Calculated properties

bare anatase TiO2(101), N atom (bonded to 2 C and Si, and to Ti of the surface; one of 2 alike) of intact adsorbed SiMe2(NMe2)2, coverage 0.86 per nm² by r²SCAN ΔSCF on r²SCAN+rVV10 geometries (remark: its lab check passed, but had no case like this) → BE(N 1s) relative to E_vac of the surface prior to adsorption (single-line experimental calibration) 404.62 eV
gaseous HOBr, name: hypobromous acid by binary-encounter-Bethe (BEB) theory on Hartree-Fock orbitals with an ωB97M-V threshold (remark: this method missed its lab check) → σ_max (total electron-impact ionization) 5.63 Å²